Calculated properties

Task: estimate the r2SCAN+rVV10 with HSE06 band edges result for Pm-3m TmAu(111) on I41/amd LuPO4(110) (remark: this method failed a lab check: a barrier's change between two metals on one substrate; 4f levels left out).
Answer: n-type Schottky barrier 2.70 eV and p-type Schottky barrier 5.59 eV

Q: What does r2SCAN+rVV10 with HSE06 band edges give for the P4/mmm TiAlN2(001) [rock salt (100)]/Fm-3m PbF2(111) interface (remark: this method failed a lab check: a barrier's change between two metals on one substrate)?
A: The p-type Schottky barrier is 4.16 eV.

Q: What does r2SCAN+rVV10 give for Rh(001) on top of zircon-type ScPO4(100) (remark: this method failed a lab check: a work of adhesion's change between two substrates)?
A: The work of separation W_sep is 0.92 J/m2, the work of adhesion (capped at twice the metal surface energy) is 0.92 J/m2 and the wetting angle θ is 135 °.

Q: What does r2SCAN with HSE06 band edges give for W2B in contact with H-terminated diamond(110) (remark: this method failed its lab check)?
A: The n-type Schottky barrier is 4.85 eV and the p-type Schottky barrier is 0.44 eV.

Task: estimate the r2SCAN+rVV10 result for I-42d CuInTe2(001) on P4/nmm AgLaOS(001).
Answer: shortest interatomic distance across the interface 2.66 Å

Q: What does r2SCAN+rVV10 give for F-43m AlAs(110) on I-42d ZnGeAs2(110)?
A: The ideal work of separation is 1.78 J/m2, the shortest interatomic distance across the interface is 2.42 Å and the interface dipole is -0.13 eV.

Task: estimate the r2SCAN with hybrid band edges result for the a-Ho0.9Hf0.1O1.55–GaN interface (remark: a learned potential made the glass; 4f levels left out).
Answer: valence band discontinuity (hole barrier) 1.315 eV

Task: estimate the HSE06 + spin-orbit coupling result for InAs0.75Sb0.25/AlAs0.4375Sb0.5625 on InAs(001).
Answer: conduction band offset ΔEc (positive if lower in InAs0.75Sb0.25) 1.012 eV, valence band offset ΔEv (positive if lower in AlAs0.4375Sb0.5625) 0.261 eV, computed bandgap of InAs0.75Sb0.25 0.063 eV and computed bandgap of AlAs0.4375Sb0.5625 1.336 eV